DFT results

- Lu2 Ni1 Sn6 [Cmmm], r2SCAN structure, axes a < c < b: LAK + Boltzmann transport with a constant mean free path (remark: not checked against measurements) three-axis-averaged transverse orbital Δρ/ρ(0) at Bℓ = 100 T nm (ℓ the mean free path) 3.0 %, three-axis-averaged transverse orbital Δρ/ρ(0) at Bℓ = 1000 T nm (ℓ the mean free path) 77 %, relative resistivity change from orbital motion in a longitudinal magnetic field, averaged over three axes at Bℓ = 100 T nm 1.4 %, relative resistivity change from orbital motion in a longitudinal magnetic field, averaged over three axes at Bℓ = 1000 T nm 22 %